Compound	System	Method	Remark	H binding energy relative to interstitial H 6.0 Å into a-InGaZnO₄, positive if bound, E_F at the VBM of a-InGaZnO₄ [eV]	H binding energy relative to interstitial H 6.0 Å into a-InGaZnO₄, positive if bound, E_F at midgap of a-InGaZnO₄ [eV]
C replacing O, plus added H, near the interface of an amorphous SiO₂ layer on amorphous InGaZnO₄	6.4 Å into the a-InGaZnO₄ from interface 2	DFT-HSE06	one site in one model; includes a wider rearrangement of the stack; an unsure charge correction; its depth differs with its charge; not checked against measurements	-0.06	-0.06